Simulation summary

| Crystal | Symmetry | Case | Functional | Remark | Result |
|---|---|---|---|---|---|
| alpha-MnMoO4 | C2/m | temperature: 300 | Boltzmann equation in PET-OMat, on a structure that the potential relaxed and DFT didn't | without scattering by spins | mean lattice thermal conductivity at 300 K by the Boltzmann equation in a learned potential 1.23 W/(m K); lattice thermal conductivity in its best direction at 300 K by the Boltzmann equation in a learned potential 1.30 W/(m K); lattice thermal conductivity in its worst direction at 300 K by the Boltzmann equation in a learned potential 1.15 W/(m K); ratio of the best direction's lattice thermal conductivity to the worst's at 300 K by the Boltzmann equation in a learned potential 1.13; mean lattice thermal conductivity with one isotope of each element at 300 K by the Boltzmann equation in a learned potential 1.23 W/(m K); lattice thermal conductivity along a at 300 K by the Boltzmann equation in a learned potential 1.29 W/(m K) |
| calcium zirconium oxide Ca2ZrO4 | Pbam | temperature: 300 | Boltzmann equation in PET-MAD, on a structure that the potential relaxed and DFT didn't | - | mean lattice thermal conductivity at 300 K by the Boltzmann equation in a learned potential 7.94 W/(m K); lattice thermal conductivity in its best direction at 300 K by the Boltzmann equation in a learned potential 12.17 W/(m K); lattice thermal conductivity in its worst direction at 300 K by the Boltzmann equation in a learned potential 5.39 W/(m K); ratio of the best direction's lattice thermal conductivity to the worst's at 300 K by the Boltzmann equation in a learned potential 2.26; mean lattice thermal conductivity with one isotope of each element at 300 K by the Boltzmann equation in a learned potential 8.02 W/(m K); mean width of the phonons, as a share of their frequency, at 300 K by the Boltzmann equation in a learned potential 2.26 % |